pristine Mo(110), N atom (bonded to 2 C and Ta; one of 2 alike) of intact adsorbed Ta(NMe2)5, surface coverage 0.89 nm⁻² by r2SCAN ΔSCF on r2SCAN+rVV10 geometries (remark: not checked against measurements; partly dissociated, with a bond stretched by over 18%; at best metastable, as a reacted form is lower) -> initial-state part of the N 1s shift (relative to N bonded to 2 C and Ta in gaseous Ta(NMe2)5, a mean over 5 such atoms, after adding the adsorbate-free surface's work function) 1.49 eV